Computed values

Task: estimate the RPBE result for Hf$_3$Zr$_2$Ge$_3$ [Cmcm] (slab: large) (remark: −2.54 eV and −2.50 eV on other faces).
Answer: OH adsorption energy (RPBE) -2.159 eV

Q: What does DFT-r2SCAN give for ordered In$_{1.5}$Al$_{0.5}$O$_3$ [R-3]?
A: The formation energy per atom is -2.20 eV/atom.

Task: estimate the DFT-r2SCAN result for an AgCuAl$_2$S$_4$(103) slab [I-42m].
Answer: γ$_{surf}$ 0.55 J m-2

Task: estimate the DFT-r2SCAN result for the (211) surface of V2RuOs [Fm-3m].
Answer: γ$_{surf}$ 2.89 J m-2

Task: estimate the DFT-r2SCAN result for an YScZn(010) slab [Pnma] (remark: on (010), nearest to Sc).
Answer: DFT-r2SCAN reaction barrier for NH$_3$ dissociation from the adsorbed molecular precursor 0.42 eV, DFT-r2SCAN energy of side-by-side NH$_3$ dissociation products -3.55 eV and NH$_3$ dissociation TS energy (r2SCAN) -0.585 eV

Task: estimate the DFT-r2SCAN result for Ir$_3$Sn$_7$ [Im-3m].
Answer: formation energy per atom -0.24 eV/atom

Task: estimate the DFT-r2SCAN result for a 6H-Ba$_3$SrTa$_2$O$_9$(10-11) slab (remark: perhaps lowered by a distortion).
Answer: γ$_{surf}$ 1.00 J m-2

Q: What does r2SCAN+rVV10 give for NdDyTe2 [R3m]?
A: The elongation of the Wulff shape is 1.03, the flatness of the equilibrium crystal shape is 1, the largest {hkl} Wulff area fraction is 63 %, the weighted surface energy of the Wulff shape is 0.80 J m-2, the E$_{form}$ (5 nm NP) is -1.436 eV/atom and the sphericity of the equilibrium crystal shape is 0.89.